Within PBEsol on r²SCAN geometries, Mn migration by the interstitial mechanism in TiSi2 (space group Fddd) (axes a < b < c) is found to have a local magnetic moment on Mn in the transition state of 0.0 μB. Mn diffusion by exchange with a vacancy in copper dialuminide (CuAl2) (space group I4/mcm) (on Al's site, paired with a vacancy of Al) was studied in r²SCAN, where its local magnetic moment on Mn in the transition state equals 3.90 μB, its relaxation volume at the saddle point equals -1.4 Å^3, its shortest Mn-Cu interatomic distance at the saddle point equals 2.60 Å and its shortest Mn-Al interatomic distance at the saddle point equals 2.71 Å. Substitutional Mn on the Al site in TiAlN2 (space group I4_1/amd) (an ordered alloy) was studied in optB86b-vdW on r²SCAN geometries, where its magnetic moment on the Mn atom equals 2.95 μB. Within PBEsol on r²SCAN geometries, Mn on Ti's site in Ti2N (space group P42/mnm) is found to have a magnetic moment on the Mn atom of 1.68 μB. Within r²SCAN, Mn on Zn's site at the coherent twin boundary on (111) in ZnTe (space group F-43m) (a rotation twin, charge 0) is found to have a magnetic moment of Mn at the site nearest the fault plane of 4.52 μB and a magnetic moment of Mn far from the fault of 4.51 μB. Within optB86b-vdW on r²SCAN geometries, Mn on C's site in TiC (space group Fm-3m) is found to have a magnetic moment on the Mn atom of 1.18 μB. Within r²SCAN, the Mn-H pair (Mn on Al's site and interstitial H) in Al (space group Fm-3m) (108-site supercell, 1.70 Å apart, sharing 4 host neighbours, H beside 5 Al) (remark: the functionals find different magnetic states) is found to have a magnetic moment on the Mn atom of 3.02 μB and a magnetic moment on the H atom of 0.02 μB. Within RPBE on r²SCAN geometries, substitutional Mn on the Ta site in tantalum monocarbide (TaC) (space group Fm-3m) is found to have a magnetic moment on the Mn atom of 3.10 μB. Within optB86b-vdW on r²SCAN geometries, substitutional Mn on the Al site in scandium trialuminide (Al3Sc) (space group Pm-3m) is found to have a magnetic moment on the Mn atom of 2.79 μB. Substitutional Mn on the Cd site at the (111) intrinsic stacking fault in cadmium(II) telluride (CdTe) (space group F-43m) (charge 0) was studied in r²SCAN, where its magnetic moment of Mn at the site nearest the fault plane equals 4.56 μB and its magnetic moment of Mn far from the fault equals 4.56 μB. Within r²SCAN, Mn substituting for Ir at the (110) antiphase boundary in IrAl (space group Pm-3m) (with a shift of 1/2[1-11], after sliding sideways from the ideal structure) (remark: a structure wasn't relaxed in its final electronic state) is found to have a magnetic moment of Mn at the site nearest the fault plane of 3.50 μB. The Mn impurity on the (111) surface of copper (Cu) (space group Fm-3m) (unreconstructed, with the B step (close-packed, with a triangular microfacet), on the vicinal (332) surface with terraces 11.7 Å wide, one Mn per 7.6 Å of step, with Mn in place of a top-layer Cu atom at the step's foot) was studied in r²SCAN+rVV10 on rescaled PBEsol geometries, where its magnetic moment on the Mn atom equals 3.9 μB.